Calculated properties

loss of one H atom from adsorbed CH3CH to the Pt(111) surface, leaving CH3C* and H*; r²SCAN+rVV10//rev-vdW-DF2 (remark: the same calculation in rev-vdW-DF2 missed its lab check); activation barrier from the adsorbed reactant 0.11 eV
adlayer of NiCp on Si-terminated NiSi2(111), 1.54 nm² cell; RPBE//rev-vdW-DF2 (remark: not checked against measurements); mean formation energy per adsorbate (0.7 per nm², against Ni(s), CH4(g) and H2(g)) 5.93 eV; mean formation energy per adsorbate (1.3 per nm², against Ni(s), CH4(g) and H2(g)) 5.93 eV; mean formation energy per adsorbate (2.0 per nm², against Ni(s), CH4(g) and H2(g)) 5.98 eV; mean formation energy per adsorbate (2.6 per nm², against Ni(s), CH4(g) and H2(g)) 6.00 eV; mean formation energy per adsorbate (3.9 per nm², against Ni(s), CH4(g) and H2(g)) 6.78 eV
monolayer MoS2 with 5.7 F per nm² adsorbed, 1.40 nm² cell; r²SCAN+rVV10 (remark: a rebuilt layer, which a real surface needn't reach; its electronic state is in doubt); mean Bader charge before the modification (surface Mo bonded to 1 F of the added atoms) 1.33 e; mean Bader charge after the modification (surface Mo bonded to 1 F of the added atoms) 1.51 e; mean length of the intact back bonds to S before the modification (surface Mo bonded to 1 F of the added atoms) 2.403 Å; mean length of the intact back bonds to S after the modification (surface Mo bonded to 1 F of the added atoms) 2.386 Å
bare, unpassivated (110) RuAl, surface Ru atom (bonded to 6 Al and 4 Ru, and to O and Ru of the adsorbate; 0.1 Å below the adsorbate-free surface's top heavy atom; one of 2 alike) beside reacted RuO4 (split into O2Ru (on Al and Ru) and 2 × O (on Al and Ru)), coverage 1.00 per nm²; RPBE ΔSCF on r²SCAN+rVV10 geometries (remark: its lab check passed, but had no case like this; other products may be lower); core-level Ru 3d5/2 binding-energy shift (relative to the substrate's own line) 0.32 eV
gas-phase reaction Zr(NMe2)2(OiPr)2 → Zr(NMe2)2(OiPr) + OiPr; CCSD(T)//PBE0-D3(BJ) (remark: not checked against measurements); bond dissociation enthalpy at 298 K 492.1 kJ/mol
surface-hydroxylated m-HfO2(-111) (2.3 OH_t and 2.3 OH_br per nm²), surface Hf atom (bonded to 6 O, and to F of the adsorbate; 1.6 Å below the adsorbate-free surface's top heavy atom; one of 2 alike) beside intact adsorbed MoF6, coverage 0.76 per nm²; r²SCAN+rVV10 (remark: partly dissociated, with a bond stretched by over 18%); shortest bond length Hf-O 2.01 Å; longest bond length Hf-O 2.26 Å; bond length Hf-F (to the adsorbate) 2.08 Å
gaseous AlH2(CF3), name: dihydrido(trifluoromethyl)aluminium; binary-encounter-Bethe (BEB) theory on Hartree-Fock orbitals with an ωB97M-V threshold (remark: not checked against measurements); peak total electron-impact ionization cross section 7.83 Å²; electron energy at the peak of the ionization cross section 92 eV
dissociation of adsorbed Si2H6 into SiH3SiH2* and H* on Si-terminated Mo5Si3(110); r²SCAN+rVV10//rev-vdW-DF2 (remark: the same calculation in rev-vdW-DF2 missed its lab check; it probably has a faster way to split; no saddle, as the path falls straight to the products; a reactant or product has no intact minimum); energy of the proposed path's top relative to the gas-phase reactant -1.44 eV
amorphous In-Ga-Zn-O (In:Ga:Zn = 1:2:1), Ga atom (bonded to 4 O and 1 H; to 5 O without the defect; 1.79 Å from the defect) at interstitial H (charge -1; as H on metal; nearest metals Zn at 1.6 Å, Ga at 1.8 Å, In at 3.1 Å, Ga at 3.2 Å and Ga at 3.2 Å); LAK on r²SCAN geometries (remark: such values missed their lab check; a learned potential made the glass; usually not the lowest form at this charge); quadrupole coupling C_Q of ⁷¹Ga -19.7 MHz
titanium-doped Hf0.5Zr0.5O2, antipolar orthorhombic phase (Pbca), dopant concentration 6.25% of cation sites, stress-free, one quasi-random Hf15Zr15Ti2O64 cell; r²SCAN+rVV10 (remark: not checked against measurements); calculated band gap (counting any defect levels) 3.4 eV
Mo (Im-3m), free-standing (110) slab, 1.34 nm thick,, 6 atomic layers, 300 K, current along [001]; RPBE on rescaled r²SCAN geometries (remark: not checked against measurements); ballistic conductance per width 23.9 G₀/nm; ballistic conductance per cross-sectional area 1.38 ×10¹⁵ S/m²; ratio to the bulk's ballistic conductance per area 1.10; ratio to the bulk's conductivity (at the same constant relaxation time) 0.949
polar orthorhombic (Pca21) ZrO2 with Ti on 12.5% of the cation sites, stress-free, one quasi-random Zr28Ti4O64 cell, uniform polarization reversal with oxygen crossing the cation planes, through Pbcm; r²SCAN+rVV10; volume per cation site (at the transition state) 32.50 Å³; calculated band gap (at the transition state) 3.4 eV